DFT results

* m-HfO2, Sn substituting for Hf adjacent to a missing O atom (SnHf–VO), charge +1, spin 1/2, on the O site with 3 Hf at a mean 2.08 Å, about C1 symmetry, nucleus: O with 3 Hf at 2.06 to 2.09 Å, 3.54 Å from the atom with the most spin: DD-PBE0 on HSE06 geometries (remark: this charge is never the stable one) isotropic ¹⁷O HFCC -7.29 MHz, anisotropic part b of the ¹⁷O hyperfine interaction (A∥ = a_iso + 2b) -2.17 MHz, Voronoi spin population of the atom 0.029 electrons
* wurtzite ZnO (P63mc), vacancy of Zn next to interstitial H, charge 0, spin 1/2, about C1 symmetry, nucleus: O with 3 Zn at 1.90 to 1.91 Å, 3.46 Å from the atom with the most spin, mean of 2 alike: DD-PBE0 on HSE06 geometries isotropic ¹⁷O HFCC -3.14 MHz, anisotropic part b of the ¹⁷O hyperfine interaction (A∥ = a_iso + 2b) -3.67 MHz, nuclear quadrupole coupling constant of ¹⁷O 2.87 MHz, Voronoi spin population of the atom 0.021 electrons
* α-quartz SiO2 (P3221), interstitial Ir, charge +1, spin 1, about C2 symmetry, nucleus: O with 2 Si at 1.61 Å, 3.45 Å from the atom with the most spin, mean of 2 alike: PBEsol on HSE06 geometries isotropic ¹⁷O HFCC -1.25 MHz, anisotropic part b of the ¹⁷O hyperfine interaction (A∥ = a_iso + 2b) -0.56 MHz, nuclear quadrupole coupling constant of ¹⁷O -5.13 MHz, Voronoi spin population of the atom 0.009 electrons
* sapphire (Al2O3), C substituting for Al adjacent to a missing Al atom (CAl–VAl), charge +1, spin 3/2, about C1 symmetry, nucleus: O with 4 Al at 1.86 to 2.04 Å, 6.26 Å from the atom with the most spin: HSE06 (remark: a state with opposed spins is lower; the ground state is unsure) isotropic ¹⁷O HFCC -9.44 MHz, anisotropic part b of the ¹⁷O hyperfine interaction (A∥ = a_iso + 2b) -7.97 MHz, nuclear quadrupole coupling constant of ¹⁷O 3.23 MHz, quadrupolar asymmetry parameter η_Q 0.64, Voronoi spin population of the atom 0.136 electrons, atomic s spin population ρ_s (PAW sphere) 0.005 electrons